Crystal & Symmetry & System & Functional & Remark & Effective activation energy at 300 °C of diffusion by the Si vacancy, formation plus migration (along c) [eV] & Effective activation energy at 300 °C of diffusion by the Ti vacancy, formation plus migration (along c) [eV] & Effective activation energy at 300 °C of diffusion by the Si interstitial, formation plus migration (along c) [eV] & Effective activation energy at 300 °C of diffusion by the Ti interstitial, formation plus migration (along c) [eV] \\
\hline
orthorhombic titanium disilicide (TiSi₂) & #70 & Ti excess of 0.2 at.%, cell axes labeled in order of increasing length & PBEsol + dilute-defect thermodynamics & the same calculation in r2SCAN missed its lab check on diffusion in compounds & 2.63 & 8.05 & 3.67 & 3.34 \\